1. K2AlH5 [P4/mmm, No. 123]: PBEsol Debye temperature derived from elastic moduli 432.6 K
2. Cr2FeAl [Pmmm, No. 47], (001)-plane biaxial strain: +2.4%: optB88-vdW+SOC (remark: doubtful) electronic density of states near the Fermi level (within about 0.2 eV) 0.866 states/eV per atom, maximum local spin moment 1.462 μ_B, magnitude of the largest atomic orbital magnetic moment 0.030 μ_B
3. K3AgZn2Se4 [Cm, No. 8]: LDA (remark: doubtful) harmonic mean of the directional hole effective masses 5.114 m0
4. CV2 [P-3m1, No. 164], +3% uniaxial deformation along [0001], cell otherwise fixed: PBEsol electronic density of states near the Fermi level (within about 0.2 eV) 0.514 states/eV per atom, average Fermi velocity 2.050 10⁵ m/s, strain energy Es 13.06 meV atom⁻¹, stress along the uniaxial loading direction (positive for tension) 12.84 GPa